First-principles data

Q: What does DFT-r2SCAN give for Sr2MgReO6 [C2/m]?
A: The mass density is 6.53 g/cm3.

Q: What does DFT-r2SCAN give for Ti8Al3 [C2/m]?
A: The unscreened plasma frequency is 1.74 eV, the Fermi velocity vF (rms) is 1.71 ×10⁵ m/s, the ρ0λ product is 30.3 ×10⁻¹⁶ Ω m², the minimum plasma frequency is 1.14 eV, the highest plasma frequency ωp in any direction is 2.21 eV and the best-axis ρλ is 19.9 ×10⁻¹⁶ Ω m².